Calculated properties

## α-quartz GeO2, pair made of hafnium on the germanium site and a vacancy on the germanium sublattice, charge -1, spin 1/2, about C1 symmetry, nucleus: O with 1 Ge at 1.70 Å and 1 Hf at 2.10 Å, part of the defect, 2.51 Å from the atom with the most spin
PBEsol on HSE06 geometries results
Fermi contact hyperfine coupling a_iso of ¹⁷O: -10.0 MHz
anisotropic ¹⁷O hyperfine coupling constant b (A∥ = a + 2b): -7.36 MHz
¹⁷O quadrupole coupling constant: -6.52 MHz
local spin population from Voronoi analysis: 0.049 electrons

## cubic SiC (space group F-43m), Ti substituting for Si at the C core of the Lomer edge dislocation, Burgers vector 1/2⟨110⟩, line along ⟨110⟩, glide plane (001), core structure: 5/7 ring, one defect per 12.3 Å of line
HSE06 on r2SCAN geometries results
remark: the same calculation in r2SCAN missed its lab check in Si; the crystal between the cell's cores is strongly sheared
binding energy to the dislocation in charge state 0 (positive = attractive): 1.30 eV

## Ge on Si's site near the interface of SiO2 on Si0.5Ge0.5(001) strained to Si, 5.8 Å into the amorphous SiO2 from interface 1, at a site bonded to 4 O, Fermi level at the VBM of Si0.5Ge0.5, against Ge and Si
HSE06 results
remark: one site in one model; not checked against measurements
formation energy for a defect charge of 0: 3.68 eV

## otherwise clean AlAs(110) surface, reaction Cl* + H* → HCl(g) (recombinative desorption) at two bonded surface atoms (Al-Cl and As-H), 1.36 nm² cell
HSE06-D3(BJ)//r2SCAN+rVV10 results
remark: its k-points omit Γ, so the gap may be too wide
calculated initial band gap E_g of the thin slab with its surface states: 2.27 eV
pre-reaction HOMO level of the slab relative to E_vac: -6.17 eV
pre-reaction slab LUMO (vs. vacuum): -3.89 eV
calculated HOMO–LUMO gap of the thin slab at the TS (including surface states): 2.26 eV
calculated electronic gap of the thin slab model with its surface states following the reaction and release of any volatile product: 2.20 eV
highest occupied orbital energy E_HOMO of the reacted slab (vacuum level at zero, any gaseous product desorbed): -6.00 eV